When Hf2TiSnO8 in P2 is calculated with AM05 (remark: doubtful: it includes the strain energy of another functional's geometry), the energy of mixing ΔE_mix (reference states: HfTiO₄ and HfSnO₄, both in space group P2/c) is 10.18 meV/atom.